Calculated properties

Compound, Case, Method, Remark, Result
reaction AlBr* → Al* + Br* on Al-terminated γ-TiAl(110), -, RPBE//rev-vdW-DF2, -, reaction barrier measured from the adsorbed reactant 0.98 eV; transition-state energy referenced to the vapor-phase reactant -1.07 eV
the reaction CCHCH2CCCH2CHC* → CCHCH2CCCHCHC* + H* on Rh(211), -, r²SCAN+rVV10//rev-vdW-DF2, the same calculation in rev-vdW-DF2 missed its lab check; the slab's lower magnetic state isn't used, reaction barrier measured from the adsorbed reactant 0.53 eV
CH3CCH* → CH3C* + CH* on Al-terminated Al3Ti(110), -, r²SCAN+rVV10//rev-vdW-DF2, the same calculation in rev-vdW-DF2 missed its lab check, reaction barrier measured from the adsorbed reactant 1.02 eV; transition-state energy referenced to the vapor-phase reactant -1.15 eV
the reaction NbI2* → NbI* + I* on Si-terminated NbSi2(10-12), -, rev-vdW-DF2, this method missed its lab check; the surface itself rearranges, reaction barrier measured from the adsorbed reactant 0.41 eV
Ti(NH3)Br* → TiBr* + NH3* on N/Ti-terminated TiN(100), -, rev-vdW-DF2, this method missed its lab check, reaction barrier measured from the adsorbed reactant 0.56 eV
SiCl2(a) → SiCl(a) + Cl(a) on the Ir(111) facet, -, RPBE//rev-vdW-DF2, -, reaction barrier measured from the adsorbed reactant 0.23 eV; transition-state energy referenced to the vapor-phase reactant -2.41 eV
CO_ad → C_ad + O_ad on the (110) surface of W, -, RPBE//rev-vdW-DF2, -, reaction barrier measured from the adsorbed reactant 0.83 eV; transition-state energy referenced to the vapor-phase reactant -0.69 eV
decomposition of chemisorbed or physisorbed CH2 to surface-bound CH and H on Al/Rh-terminated RhAl(110), -, RPBE//rev-vdW-DF2, -, reaction barrier measured from the adsorbed reactant 0.74 eV
the reaction SiH3SiH* → SiH3* + SiH* on Si-terminated C54-TiSi2(111), -, RPBE//rev-vdW-DF2, the saddle has no imaginary mode on a rigid slab, reaction barrier measured from the adsorbed reactant 0.53 eV
reaction N2H4* → 2 NH2* on Ru(0001) precovered with 1.9 (EtCp) per nm², lateral cell area: 1.59 nm², RPBE//rev-vdW-DF2, "the reactant is unbound in this method, so this means little", reaction barrier measured from the adsorbed reactant 0.30 eV
SiN(CH3)2(a) → N(CH3)2(a) + Si(a) on the Mo(110) facet, -, RPBE//rev-vdW-DF2, -, reaction barrier measured from the adsorbed reactant 0.99 eV
the reaction SiH3I* → SiH3* + I* on Ni-terminated δ-Ni2Si(100) (axes b < a < c), -, optB88-vdW//rev-vdW-DF2, the same calculation in rev-vdW-DF2 missed its lab check; it probably has a faster way to split, reaction barrier measured from the adsorbed reactant 0.30 eV; transition-state energy referenced to the vapor-phase reactant -1.82 eV